The (001) surface of rutile GeO2 in P42/mnm (7.3 Å film) was studied in DFT-PBE, where its electron affinity equals 6.60 eV.
Within PBE+D3, the (010) face of GeSiO4 in Cmmm (9.2 Å slab) is found to have an electron affinity of 5.45 eV.
A 2D sheet of SnSSe in P3m1 (4-layer) was studied in PBE+D3(BJ) (remark: doubtful), where its electron affinity equals 5.55 eV.
Within DFT-r2SCAN, the (110) face of Ti2AlKO6 in Amm2 (6.4 Å slab) is found to have an electron affinity of 3.26 eV.
The (010) face of Sc2YN3 in Immm (4.7 Å slab) was studied in DFT-PBEsol, where its electron affinity equals 2.73 eV.
Within HSE06@PBE, the (001) face of bismuth orthophosphate (BiPO4) in Cmcm (10.8 Å slab) is found to have an electron affinity of 2.91 eV.
The (010) surface of Ta2O5 in Cmmm (6.5 Å film) was studied in DFT-PBEsol, where its electron affinity equals 3.73 eV. Experiment gives Ta2O5 (phase not stated) an electron affinity of 3.3 eV.
Within DFT-PBE, the (010) face of Li4GeSiS6 in Cm (11.8 Å slab) is found to have an electron affinity of 3.57 eV.
The (010) face of NaK4Cl5 in Immm (9.2 Å slab) was studied in DFT (LDA), where its electron affinity equals 1.70 eV.
Within DFT-r2SCAN, the (100) face of orthorhombic zinc silicon nitride in Pna21 (7.9 Å slab) is found to have an electron affinity of 3.25 eV.
Within r2SCAN+rVV10, a 2D sheet of cadmium dichloride (CdCl2) in R-3m (2-layer) is found to have an electron affinity of 3.92 eV.
The (010) face of SnSi2 in Imm2 (18.6 Å layer with hydrogen surface passivation) was studied in DFT-PBEsol, where its electron affinity equals 3.98 eV.